{"compound": "C5Ta4W", "space_group": "#166", "method": "r2SCAN+rVV10", "remark": "doubtful: it includes the strain energy of another functional's geometry", "formation energy [eV per atom]": -0.53}